Computed values

| Crystal | Case | Method | Remark | Result |
|---|---|---|---|---|
| gas-phase reaction VCl3(SMe) → VCl3 + SMe | - | a collision-limit estimate on CCSD(T)//PBE0-D3(BJ) | not checked against measurements; the program warned about an electronic state | log10 of an upper bound on the high-pressure rate constant in s⁻¹ (200 °C) -8.9; log10 of an upper bound on the high-pressure rate constant in s⁻¹ (300 °C) -4.2; log10 of an upper bound on the high-pressure rate constant in s⁻¹ (400 °C) -0.8 |
| gas-phase reaction FeI2 → FeI + I | - | a collision-limit estimate on r²SCAN-D4//PBE0-D3(BJ) | not checked against measurements; a ground state's spin is unsure | log10 of an upper bound on the high-pressure rate constant in s⁻¹ (200 °C) -20.2; log10 of an upper bound on the high-pressure rate constant in s⁻¹ (300 °C) -13.8; log10 of an upper bound on the high-pressure rate constant in s⁻¹ (400 °C) -9.3 |
| gas-phase reaction In(NMe2)3 → In(NMe2)2 + NMe2 | - | a collision-limit estimate on CCSD(T)//PBE0-D3(BJ) | not checked against measurements; the program warned about an electronic state | log10 of an upper bound on the high-pressure rate constant in s⁻¹ (200 °C) -5.9; log10 of an upper bound on the high-pressure rate constant in s⁻¹ (300 °C) -1.3; log10 of an upper bound on the high-pressure rate constant in s⁻¹ (400 °C) 1.9 |
| the gas-phase reaction MoO2Br2 → MoO2Br + Br | - | a collision-limit estimate on ωB97M-V//PBE0-D3(BJ) | not checked against measurements | log10 of an upper bound on the high-pressure rate constant in s⁻¹ (200 °C) -18.9; log10 of an upper bound on the high-pressure rate constant in s⁻¹ (300 °C) -12.6; log10 of an upper bound on the high-pressure rate constant in s⁻¹ (400 °C) -8.1 |
| gas-phase reaction [AlEt3]2 → 2 AlEt3 | - | a collision-limit estimate on r²SCAN-D4//PBE0-D3(BJ) | not checked against measurements | log10 of an upper bound on the high-pressure rate constant in s⁻¹ (200 °C) 9.5; log10 of an upper bound on the high-pressure rate constant in s⁻¹ (300 °C) 11.3; log10 of an upper bound on the high-pressure rate constant in s⁻¹ (400 °C) 12.5 |
| gas-phase reaction ZrCl3(NSi2H6) → ZrCl3 + NSi2H6 | NSi2H6: disilylamido | a collision-limit estimate on ωB97M-V//PBE0-D3(BJ) | not checked against measurements | log10 of an upper bound on the high-pressure rate constant in s⁻¹ (200 °C) -29.7; log10 of an upper bound on the high-pressure rate constant in s⁻¹ (300 °C) -21.1; log10 of an upper bound on the high-pressure rate constant in s⁻¹ (400 °C) -15.1 |
| gas-phase reaction Ga(NMe2)(OiPr)2 → Ga(OiPr)2 + NMe2 | - | a collision-limit estimate on CCSD(T)//PBE0-D3(BJ) | not checked against measurements | log10 of an upper bound on the high-pressure rate constant in s⁻¹ (200 °C) -15.8; log10 of an upper bound on the high-pressure rate constant in s⁻¹ (300 °C) -9.7; log10 of an upper bound on the high-pressure rate constant in s⁻¹ (400 °C) -5.4 |
| gas-phase reaction CoCp(C2Me2)(CO) → CoCp(CO) + butyne | C2Me2: 2-butyne, butyne: 2-butyne | a collision-limit estimate on ωB97M(2)//PBE0-D3(BJ) | not checked against measurements; far from the other functionals | log10 of an upper bound on the high-pressure rate constant in s⁻¹ (200 °C) -6.6; log10 of an upper bound on the high-pressure rate constant in s⁻¹ (300 °C) -2.1; log10 of an upper bound on the high-pressure rate constant in s⁻¹ (400 °C) 1.1 |
| gas-phase reaction Ir(thd)(chd) → Ir(chd) + thd | chd: 1,3-cyclohexadiene, thd: 2,2,6,6-tetramethyl-3,5-heptanedionato | a collision-limit estimate on ωB97M-V//PBE0-D3(BJ) | not checked against measurements | log10 of an upper bound on the high-pressure rate constant in s⁻¹ (200 °C) -34.3; log10 of an upper bound on the high-pressure rate constant in s⁻¹ (300 °C) -24.4; log10 of an upper bound on the high-pressure rate constant in s⁻¹ (400 °C) -17.5 |
| gas-phase reaction CrO2(OH)2 → CrO2(OH) + OH | - | a collision-limit estimate on r²SCAN-D4//PBE0-D3(BJ) | not checked against measurements | log10 of an upper bound on the high-pressure rate constant in s⁻¹ (200 °C) -21.8; log10 of an upper bound on the high-pressure rate constant in s⁻¹ (300 °C) -14.8; log10 of an upper bound on the high-pressure rate constant in s⁻¹ (400 °C) -9.8 |
| gas-phase reaction InMe2(OSiH3) → InMe2 + OSiH3 | - | a collision-limit estimate on CCSD(T)//PBE0-D3(BJ) | not checked against measurements | log10 of an upper bound on the high-pressure rate constant in s⁻¹ (200 °C) -28.9; log10 of an upper bound on the high-pressure rate constant in s⁻¹ (300 °C) -20.6; log10 of an upper bound on the high-pressure rate constant in s⁻¹ (400 °C) -14.8 |
| the gas-phase reaction Mg(acac)2(OMe2) → Mg(acac)2 + Me2O | acac: acetylacetonato | a collision-limit estimate on CCSD(T)//PBE0-D3(BJ) | not checked against measurements | log10 of an upper bound on the high-pressure rate constant in s⁻¹ (200 °C) 12.3 |
| gas-phase reaction SiMe3(SH) → SiMe3 + SH | - | a collision-limit estimate on ωB97M(2)//PBE0-D3(BJ) | not checked against measurements | log10 of an upper bound on the high-pressure rate constant in s⁻¹ (200 °C) -26.4; log10 of an upper bound on the high-pressure rate constant in s⁻¹ (300 °C) -18.8; log10 of an upper bound on the high-pressure rate constant in s⁻¹ (400 °C) -13.4 |
| gas-phase reaction InMe2(NEtMe) → InMe2 + NEtMe | - | a collision-limit estimate on CCSD(T)//PBE0-D3(BJ) | not checked against measurements | log10 of an upper bound on the high-pressure rate constant in s⁻¹ (200 °C) -10.2; log10 of an upper bound on the high-pressure rate constant in s⁻¹ (300 °C) -5.0; log10 of an upper bound on the high-pressure rate constant in s⁻¹ (400 °C) -1.3 |
| gas-phase reaction SiH3(NMe2) → SiH2(NMe2) + H | - | a collision-limit estimate on PBE0-D3(BJ) | not checked against measurements | log10 of an upper bound on the high-pressure rate constant in s⁻¹ (200 °C) -22.0; log10 of an upper bound on the high-pressure rate constant in s⁻¹ (300 °C) -15.3; log10 of an upper bound on the high-pressure rate constant in s⁻¹ (400 °C) -10.5 |
| gas-phase reaction Ru(EtCp)Et(CO)2 → Ru(EtCp)Et(CO) + CO | - | a collision-limit estimate on CCSD(T)//PBE0-D3(BJ) | not checked against measurements | log10 of an upper bound on the high-pressure rate constant in s⁻¹ (200 °C) 2.5; log10 of an upper bound on the high-pressure rate constant in s⁻¹ (300 °C) 5.2; log10 of an upper bound on the high-pressure rate constant in s⁻¹ (400 °C) 7.0 |
| gas-phase reaction SbCl3(SMe2) → SbCl3 + Me2S | - | a collision-limit estimate on ωB97M-V//PBE0-D3(BJ) | not checked against measurements; at the collision or kT/h limit | log10 of an upper bound on the high-pressure rate constant in s⁻¹ (200 °C) 13.0 |
| the gas-phase reaction SnCl4(OH2) → SnCl4 + H2O | - | a collision-limit estimate on ωB97M-V//PBE0-D3(BJ) | not checked against measurements | log10 of an upper bound on the high-pressure rate constant in s⁻¹ (200 °C) 13.0 |
| gas-phase reaction [ScCl3]2 → 2 ScCl3 | - | a collision-limit estimate on ωB97M-V//PBE0-D3(BJ) | not checked against measurements | log10 of an upper bound on the high-pressure rate constant in s⁻¹ (200 °C) -3.2; log10 of an upper bound on the high-pressure rate constant in s⁻¹ (300 °C) 0.6; log10 of an upper bound on the high-pressure rate constant in s⁻¹ (400 °C) 3.3 |
| gas-phase reaction MoO2 → MoO + O | - | a collision-limit estimate on ωB97M-V//PBE0-D3(BJ) | not checked against measurements | log10 of an upper bound on the high-pressure rate constant in s⁻¹ (200 °C) -51.1; log10 of an upper bound on the high-pressure rate constant in s⁻¹ (300 °C) -39.2; log10 of an upper bound on the high-pressure rate constant in s⁻¹ (400 °C) -30.9 |
| gas-phase reaction Ga(OH)2 → Ga(OH) + OH | - | a collision-limit estimate on r²SCAN-D4//PBE0-D3(BJ) | not checked against measurements | log10 of an upper bound on the high-pressure rate constant in s⁻¹ (200 °C) -7.6; log10 of an upper bound on the high-pressure rate constant in s⁻¹ (300 °C) -3.3; log10 of an upper bound on the high-pressure rate constant in s⁻¹ (400 °C) -0.3 |
| gas-phase reaction [Ti(SH)4]2 → 2 Ti(SH)4 | - | a collision-limit estimate on PBE0-D3(BJ) | not checked against measurements | log10 of an upper bound on the high-pressure rate constant in s⁻¹ (200 °C) 9.9; log10 of an upper bound on the high-pressure rate constant in s⁻¹ (300 °C) 11.8 |
| the gas-phase reaction Si(OMe)3(StBu) → Si(OMe)3 + StBu | - | a collision-limit estimate on PBE0-D3(BJ) | not checked against measurements | log10 of an upper bound on the high-pressure rate constant in s⁻¹ (200 °C) -22.1; log10 of an upper bound on the high-pressure rate constant in s⁻¹ (300 °C) -14.7; log10 of an upper bound on the high-pressure rate constant in s⁻¹ (400 °C) -9.6 |
| the gas-phase reaction CoCp(CO)(CNMe) → CoCp(CNMe) + CO | CNMe: methyl isocyanide | a collision-limit estimate on CCSD(T)//PBE0-D3(BJ) | not checked against measurements; a large T1 diagnostic | log10 of an upper bound on the high-pressure rate constant in s⁻¹ (200 °C) -1.1; log10 of an upper bound on the high-pressure rate constant in s⁻¹ (300 °C) 2.3; log10 of an upper bound on the high-pressure rate constant in s⁻¹ (400 °C) 4.7 |
| gas-phase reaction TeI2 → TeI + I | - | a collision-limit estimate on ωB97M-V//PBE0-D3(BJ) | not checked against measurements; spin-orbit coupling is treated only roughly | log10 of an upper bound on the high-pressure rate constant in s⁻¹ (200 °C) 0.9; log10 of an upper bound on the high-pressure rate constant in s⁻¹ (300 °C) 3.5; log10 of an upper bound on the high-pressure rate constant in s⁻¹ (400 °C) 5.3 |
| gas-phase reaction AsF → As + F | - | a collision-limit estimate on ωB97M(2)//PBE0-D3(BJ) | not checked against measurements | log10 of an upper bound on the high-pressure rate constant in s⁻¹ (200 °C) -29.8; log10 of an upper bound on the high-pressure rate constant in s⁻¹ (300 °C) -22.0; log10 of an upper bound on the high-pressure rate constant in s⁻¹ (400 °C) -16.5 |
| gas-phase reaction Ti(NMe2)3(OtBu) → Ti(NMe2)2(OtBu) + NMe2 | - | a collision-limit estimate on ωB97M(2)//PBE0-D3(BJ) | not checked against measurements | log10 of an upper bound on the high-pressure rate constant in s⁻¹ (200 °C) -16.5; log10 of an upper bound on the high-pressure rate constant in s⁻¹ (300 °C) -10.1; log10 of an upper bound on the high-pressure rate constant in s⁻¹ (400 °C) -5.6 |
| gas-phase reaction B(NMe2)(OiPr)2 → B(NMe2)(OiPr) + OiPr | - | a collision-limit estimate on ωB97M(2)//PBE0-D3(BJ) | not checked against measurements | log10 of an upper bound on the high-pressure rate constant in s⁻¹ (200 °C) -38.3; log10 of an upper bound on the high-pressure rate constant in s⁻¹ (300 °C) -27.9; log10 of an upper bound on the high-pressure rate constant in s⁻¹ (400 °C) -20.6 |
| gas-phase reaction Pd(OAc)2 → Pd(OAc) + OAc | - | a collision-limit estimate on ωB97M(2)//PBE0-D3(BJ) | not checked against measurements | log10 of an upper bound on the high-pressure rate constant in s⁻¹ (200 °C) -18.5; log10 of an upper bound on the high-pressure rate constant in s⁻¹ (300 °C) -11.6; log10 of an upper bound on the high-pressure rate constant in s⁻¹ (400 °C) -6.8 |
| gas-phase reaction Hf(nPr)(OMe)3 → Hf(OMe)3 + nPr | - | a collision-limit estimate on r²SCAN-D4//PBE0-D3(BJ) | not checked against measurements | log10 of an upper bound on the high-pressure rate constant in s⁻¹ (200 °C) -9.0; log10 of an upper bound on the high-pressure rate constant in s⁻¹ (300 °C) -3.7; log10 of an upper bound on the high-pressure rate constant in s⁻¹ (400 °C) 0.1 |
| gas-phase reaction BH2(NEt2) → BH(NEt2) + H | - | a collision-limit estimate on ωB97M(2)//PBE0-D3(BJ) | not checked against measurements | log10 of an upper bound on the high-pressure rate constant in s⁻¹ (200 °C) -32.0; log10 of an upper bound on the high-pressure rate constant in s⁻¹ (300 °C) -23.4; log10 of an upper bound on the high-pressure rate constant in s⁻¹ (400 °C) -17.3 |
| gas-phase reaction Nb(NtBu)Me3 → Nb(NtBu)Me2 + Me | - | a collision-limit estimate on r²SCAN-D4//PBE0-D3(BJ) | not checked against measurements | log10 of an upper bound on the high-pressure rate constant in s⁻¹ (200 °C) -13.2; log10 of an upper bound on the high-pressure rate constant in s⁻¹ (300 °C) -7.6; log10 of an upper bound on the high-pressure rate constant in s⁻¹ (400 °C) -3.7 |